First-principles data

| Crystal | Symmetry | System | Method | Remark | Result |
|---|---|---|---|---|---|
| La2Pt8NiPd | P-6m2 | - | LAK | - | D(E) averaged from about 0.4 eV below to about 0.4 eV above EF 0.676 states/eV per atom |
| NiB | C2/c | Cl substituting for B, 1 in 16 | DFT-LDA | - | D(E) averaged from about 0.4 eV below to about 0.4 eV above EF 0.419 states/eV per atom |
| triclinic C3 Hf6 N2 O1 | P-1, triclinic | - | optB88-vdW | - | D(E) averaged from about 0.4 eV below to about 0.4 eV above EF 0.231 states/eV per atom |
| orthorhombic Ga2 Sn1 Ti5 | Fmmm, orthorhombic | - | r2SCAN meta-GGA | - | D(E) averaged from about 0.4 eV below to about 0.4 eV above EF 1.168 states/eV per atom |
| cubic Al1 Mn1 | Pm-3m, cubic | manganese-site arsenic, 1/16 substitution | r2SCAN meta-GGA | - | D(E) averaged from about 0.4 eV below to about 0.4 eV above EF 0.531 states/eV per atom; spin polarisation of the electronic states near the Fermi level -42.19 %; total spin moment per cell 47.26 μ_B; maximum spin magnetic moment on a single atom 3.466 μ_B |
| SnTe2 | P63mc | I substituting for Te (site 1 of 2), 1 in 16 | HSE06 hybrid DFT | - | D(E) averaged from about 0.4 eV below to about 0.4 eV above EF 0.251 states/eV per atom |
| LaAgZn2 | Fm-3m | neutral Zn vacancy, 32-atom cell | DFT-LDA | - | D(E) averaged from about 0.4 eV below to about 0.4 eV above EF 0.510 states/eV per atom |
| rhombohedral C3 Hf4 Mo1 N2 | R-3m, rhombohedral | neutral missing hafnium atom (site 1 of 2), calculated in a cell of 30 atoms | HISS | - | D(E) averaged from about 0.4 eV below to about 0.4 eV above EF 0.162 states/eV per atom |
| trigonal K3 O9 Sc1 Ta2 | P-3m1, trigonal | tantalum-site tungsten, 1/6 substitution | vdW-DF3-opt2 | - | D(E) averaged from about 0.4 eV below to about 0.4 eV above EF 0.507 states/eV per atom |
| tetragonal Cu1 Ga1 Ge1 Zr1 | P4/nmm, tetragonal | neutral antisite copper on the zirconium sublattice, calculated in a cell of 32 atoms | DFT-LDA | - | D(E) averaged from about 0.4 eV below to about 0.4 eV above EF 0.478 states/eV per atom |
| tetragonal Al2 Cu1 Se4 | P-42m, tetragonal | neutral missing aluminum atom, calculated in a cell of 28 atoms | r2SCAN meta-GGA | doubtful: the average over energy may be far from the value at the Fermi level itself, and can even change the other way | D(E) averaged from about 0.4 eV below to about 0.4 eV above EF 0.437 states/eV per atom |
| orthorhombic Mo14 Ta1 Zr1 | Cmmm, orthorhombic | neutral missing molybdenum atom (site 4 of 6), calculated in a cell of 32 atoms | r2SCAN meta-GGA | - | D(E) averaged from about 0.4 eV below to about 0.4 eV above EF 0.587 states/eV per atom |
| tetragonal Ca1 Ge2 Pt1 Zn1 | I-4m2, tetragonal | - | OFR2 | - | D(E) averaged from about 0.4 eV below to about 0.4 eV above EF 0.335 states/eV per atom |
| rhombohedral Co3 Cu3 S8 | R-3m, rhombohedral | neutral missing cobalt atom, calculated in a cell of 28 atoms | HSE06 hybrid DFT | - | D(E) averaged from about 0.4 eV below to about 0.4 eV above EF 0.320 states/eV per atom |
| cubic Ba3 Mg1 O1 | Pm-3m, cubic | magnesium-site tin, 1/8 substitution | r2SCAN meta-GGA | - | D(E) averaged from about 0.4 eV below to about 0.4 eV above EF 0.813 states/eV per atom |
| MgCu5 | P6/mmm | neutral Cu vacancy (8-fold site), 36-atom cell | HSE06 hybrid DFT | - | D(E) averaged from about 0.4 eV below to about 0.4 eV above EF 0.271 states/eV per atom |